Simulation summary

r2SCAN+rVV10 predicts that Rb3Y3NpS8 [R-3m, no. 166] has a formation energy of -2.1 eV per atom.
r2SCAN+rVV10 predicts that KPuGe2Br8 [P-1, no. 2] has a formation energy of -1.2 eV per atom.